HfTmN$_{2}$ (Fd$\bar{3}$m), neutral point defect $\mathrm{V_{N}}$, nitrogen-rich environment
functional: DFT (r2SCAN)
formation energy E$_{f}$: 4.57 eV